DFT results

* hexagonal RhScGe (P6̄2m, #189), +0.8% uniaxial strain along [11-20]: HSE06 hybrid DFT computed electronic band gap 0.00 eV
* hexagonal VSe (P6₃/mmc, #194): LDA+SOC (remark: not the ground state) average DOS within approximately ±0.2 eV of the Fermi level 1.239 states/eV per atom, maximum spin magnetic moment on a single atom 2.064 μ_B, maximum absolute m_orb over all atomic sites 0.043 μ_B
* rhombohedral ZnCa₄Se₅ (R3̄m, #166): HSE06 hybrid DFT computed minimum direct band gap 2.957 eV
* tetragonal Hf₃Si₂ (P4/mbm, #127): HSE06 hybrid DFT average DOS within approximately ±0.2 eV of the Fermi level 0.473 states/eV per atom